DFT results

We ran r²SCAN-D4//ωB97X-D3(BJ) on the NBr2 + Br⁻ channel of DEA to gaseous NBr3 (remark: not checked against measurements) and found that its 0 K thermochemical limit for the reaction is -2.30 eV.

We ran B2GP-PLYP-D3(BJ)//ωB97X-D3(BJ) on the dissociative attachment process e + TiCl3(OSiH3) → Cl + TiCl2(OSiH3)⁻ in the gas phase (remark: not checked against measurements) and found that its 0 K thermochemical limit for the reaction is 2.53 eV.

We ran PBE0-D3(BJ)//ωB97X-D3(BJ) on the gas-phase dissociative ionization e⁻ + SnMe2(tBu) → SnMe(tBu)⁺ + CH3 + 2 e⁻ (remark: not checked against measurements) and found that its 0 K thermochemical limit for the reaction is 8.74 eV.

We ran r²SCAN-D4//ωB97X-D3(BJ) on the gas-phase dissociative ionization e⁻ + ZrCl(NMe2)2 → ZrCl(NMe2)⁺ + NMe2 + 2 e⁻ (remark: not checked against measurements) and found that its 0 K thermochemical limit for the reaction is 9.98 eV.

We ran r²SCAN-D4//ωB97X-D3(BJ) on the gas-phase dissociative ionization e⁻ + P(OMe) → P⁺ + OCH3 + 2 e⁻ (remark: not checked against measurements) and found that its 0 K thermochemical limit for the reaction is 13.81 eV.

When the gas-phase ion-pair formation e⁻ + BF3(PMe3) → BF2(PMe3)⁺ + F⁻ + e⁻ is calculated with B2GP-PLYP-D3(BJ)//ωB97X-D3(BJ) (remark: not checked against measurements), the 0 K thermochemical limit for the reaction is 8.34 eV.

We ran PBE0-D3(BJ)//ωB97X-D3(BJ) on the gas-phase dissociative ionization e⁻ + SnMe3(acac) → SnMe3 + acac⁺ (rearranged) + 2 e⁻ (acac: acetylacetonato) (remark: not checked against measurements) and found that its 0 K thermochemical limit for the reaction is 11.51 eV.

When the gas-phase dissociative ionization e⁻ + ZrCp2Cl → ZrCpCl⁺ + Cp + 2 e⁻ is calculated with ωB97M-V//ωB97X-D3(BJ) (remark: not checked against measurements), the 0 K thermochemical limit for the reaction is 10.77 eV.